DFT results

With MACE-MPA-0 (machine-learned potential), we obtain for LaYAl2O6 (space group P-3m1) a bulk modulus of 148 GPa.
With MACE-MPA-0+D3(BJ) (machine-learned potential), we obtain for trigonal ScYAlN₃ (space group P3m1, trigonal) a bulk modulus of 193 GPa.